Q: What does ωB97M-V/SMD//B3LYP-D4 with 12 explicit outer waters give for the aqueous equilibrium [Ru(H2O)6]²⁺ + CH2N5⁻ ⇌ [Ru(CH2N5)(H2O)5]⁺ + H2O (ligand, in any protonation state: 5-aminotetrazolate) (remark: this method missed its lab check; the method's mean absolute error on like measurements is 1.8 log units; a structure keeps a stray imaginary mode)?
A: The log10 of the binding constant at 25 °C is 9.7 and the standard Gibbs energy of reaction at 25 °C is -55.6 kJ/mol.